[DFT-PBEsol] tetragonal O8 Pb1 Si1 Zr2 (space group #119), +0.8% [001] uniaxial strain: strain energy E_s = 0.750 meV per atom, uniaxial stress (tension positive) = 2.456 GPa
[DFT-PBE] LaSbO3 (space group P21/m) (remark: doubtful): reciprocal of the direction-averaged inverse hole effective mass = 1.941 m_e
[DFT-PBEsol] orthorhombic Pt1 Si2 Ti1 (space group #47), -2.4% [010] uniaxial strain: a-axis length = 3.504 Å, length of lattice vector b = 3.752 Å, c = 4.249 Å, D_calc = 8.893 g/cm3, average nearest-neighbor distance ⟨d_NN⟩ = 2.567 Å, shortest center-to-vertex distance in the Si coordination polyhedron = 2.567 Å
[DFT-PBEsol] Al2Ga2P3As (space group Pm), at 2 GPa: reciprocal of the direction-averaged inverse hole effective mass = 0.308 m_e
[non-SCC DFTB+LJ (tight binding)] h-BN, biaxially strained by +3% in the (0001) plane, cell otherwise fixed (remark: doubtful): reciprocal of the direction-averaged inverse hole effective mass = 1.075 m_e
[PBE+D3] CuAu-ordered InGaSb2 (space group #115), under biaxial strain of -1.5% in the (110) plane: strain energy E_s = 3.048 meV per atom, half-trace of the in-plane stress tensor (compression negative) = -1.036 GPa
[DFT-PBEsol] orthorhombic Al1 Ga3 N2 Sb2 (space group #35): mean atomic volume = 18.4 Å³/atom
[DFT-PBEsol] ZrSiO4 (space group F-43m): calculated VBM–CBM gap = 5.02 eV [expt.: ZrSiO4 (body-centred tetragonal, I41/amd): band gap = 6.5 eV (approximate experimental value)]
[DFT (LDA)] tetragonal In1 Mo1 S8 Sn1 Y1 (space group #119): mean atomic volume = 24.1 Å³/atom
[PET-OMAD-S (machine-learned potential)] YIn2AlN4 (space group Pm): bulk elastic modulus = 137 GPa
[DFT-PBE] monoclinic La1 Lu1 Na2 S4 (space group #12): reciprocal of the direction-averaged inverse hole effective mass = 0.672 m_e
[DFT-PBEsol] Heusler Co2FeSi (remark: doubtful): mean density of states in a window of roughly ±0.2 eV centred on E_F = 0.802 states/eV per atom, spin polarization near E_F = -53.77 %